Calculated properties

Calculations on Y₃PbGeSi₂ [P1̄] with r²SCAN yield an average distance between Pb and its 9 nearest neighbours of 3.140 Å.